DFT results

Formula & Symmetry & Method & Remark & r²SCAN co-adsorption energy of adjacent H$_{2}$ fragments [eV] \\
\hline
Zn$_{7}$CdRh$_{8}$Sb$_{8}$(111) slab & Fm-3m, cubic & r²SCAN & on the Zn side of (111), next to Rh and Zn & -0.43 \\